- GaP (space group F-43m), As on Ga's site at the P core of the perfect 60° dislocation, Burgers vector 1/2⟨110⟩, line along ⟨110⟩, glide plane (111), core structure: glide set, with a 5/7 ring and a single period, one defect per 15.4 Å of line: r2SCAN d<sub>min</sub>(As–X) in bulk, X = any neighboring atom, charge state +1 2.44 angstrom, Löwdin charge of As in the bulk, charge state +1 0.32 e, local magnetic moment of As in the bulk host, charge state +1 (Hirshfeld partitioning) 0.10 μB